Computed values

According to vdW-DF, cubic Ni3Ti5 (Im-3m, cubic) (remark: doubtful: it includes the strain energy of another functional's geometry) has a formation energy of -0.21 eV/atom.

At the DFT-PBEsol level, rhombohedral Al3As2InN2 (R3m, rhombohedral) shows a formation energy of -0.38 eV/atom.

According to PET-OMAD-S (machine-learned potential), hexagonal AgAsCa (P-6m2, hexagonal) has a formation energy of -0.69 eV/atom.

According to PET-MAD-S 1.6 (machine-learned potential), CuGa2AsS2 (I-4m2) has a formation energy of -0.60 eV/atom.

According to DFT (LDA), rhombohedral rubidium lead bromide (RbPbBr3) (R-3c, rhombohedral) (remark: doubtful: it includes the strain energy of another functional's geometry) has a formation energy of -1.46 eV/atom.

At the PET-OMAD-S (machine-learned potential) level, orthorhombic Cu3In2Sn (Amm2, orthorhombic) shows a formation energy of 0.13 eV/atom.

According to DFT-PBEsol, tetragonal As2Ba5OSe (P4/mmm, tetragonal) has a formation energy of -1.57 eV/atom.

At the DFT-r2SCAN level, tetragonal Al5CuNbRu5 (I-4m2, tetragonal) shows a formation energy of -0.69 eV/atom.

According to PET-OMat-S (machine-learned potential), cubic P4Pb3 (P-43m, cubic) has a formation energy of 0.37 eV/atom.

According to SevenNet-l3i5 (machine-learned potential), BaZnSn3 (I4mm) has a formation energy of -0.40 eV/atom.

At the DFT-HSE06 level, monoclinic AsGeHgPSn (Pm, monoclinic) shows a formation energy of 0.00 eV/atom.

According to PET-MAD-S 1.6 (machine-learned potential), rhombohedral ClFN2Sr4 (R-3m, rhombohedral) has a formation energy of -1.90 eV/atom.